| crystal | symmetry | theory | result |
|---|---|---|---|
| Ba2Zr6PCl17 | I4/m | r2SCAN+rVV10 | electron effective mass mn* (density of states) 9.8 m_e; electron effective density of states (Nc) at 300 K 7.6e+20 cm⁻³; spacing of the two lowest conduction bands in the spin channel of the CBM 0.04 eV; hole mass 11 m_e; density of states effective mass of holes 11 m_e; effective density of states in the valence band at 300 K 9.4e+20 cm⁻³ |
| RbCaBr3 | #62 | r2SCAN+rVV10 shifted to the HSE06 gap | direct absorption edge (α = 1 μm⁻¹) 5.99 eV; calculated E_onset − Eg 0.03 eV; direct absorption edge (α = 10 μm⁻¹) 6.39 eV; direct absorption coefficient at 589 nm 0.00 per μm; ideal solar conversion efficiency of a 0.5 micron thick PV cell without phonon-assisted absorption 0.0 % |
| Na3Cd2SbO6 | #12 | DFT-r2SCAN | elastic tensor component C11 200 GPa; elastic tensor component C12 83.4 GPa; elastic tensor component C13 40.8 GPa; elastic tensor component C22 206 GPa; elastic tensor component C23 34.9 GPa; elastic tensor component C33 141 GPa |
| CsY2Ag3S5 | #63 | DFT-r2SCAN | electron band mass 0.31 m_e |
| KLa2NbO6 | #12 | r2SCAN shifted to the HSE06 gap | direct absorption edge (α = 1 μm⁻¹) 5.53 eV; calculated E_onset − Eg 0.26 eV; direct absorption edge (α = 10 μm⁻¹) 5.72 eV; direct absorption coefficient at 589 nm 0.00 per μm; ideal solar conversion efficiency of a 0.5 micron thick PV cell without phonon-assisted absorption 0.0 % |
| Mg2AgAl3 | #194 | DFT-r2SCAN | interband part of Im ε(ω) at a photon energy of 3 eV 12; interband part of Im ε(ω) at a photon energy of 5 eV 2.4 |
| YZr2B6 | P6/mmm | DFT-r2SCAN | interband part of Im ε(ω) at a photon energy of 0.5 eV 5.8; interband part of Im ε(ω) at a photon energy of 0.75 eV 8.8; interband part of Im ε(ω) at a photon energy of 1 eV 6.9; interband part of Im ε(ω) at a photon energy of 1.25 eV 8.6; interband part of Im ε(ω) at a photon energy of 1.5 eV 12; interband part of Im ε(ω) at a photon energy of 2 eV 16 |
| KCr(CO3)2 | R-3 | r2SCAN+U | saturation magnetisation μ_0M_s 0.29 T |
| Ba2Ni(BO3)2 | #12 | r2SCAN+U | elastic tensor component C46 15.5 GPa |
| NaAl5Ti2O12 | #55 | DFT-r2SCAN | elastic tensor component C44 91.5 GPa; elastic tensor component C55 109 GPa; elastic tensor component C66 95.0 GPa |
| Y2ZnIn3 | #69 | DFT-r2SCAN | C_abs/V of a small sphere in water (400–700 nm) 13 μm²/μm³; C_abs/V of a small sphere in water (700–1350 nm) 5.5 μm²/μm³ |
| Li4Cr3(CO3)6 | #2 | r2SCAN+U | energy above the ground-state hull 65 meV/atom; ρ 2.97 g cm⁻³ |